r2SCAN+U+rVV10 gives CoAuF6 (No. 2) a specific heat capacity at constant volume c_V (T = 298 K) of 0.444 J/(g K).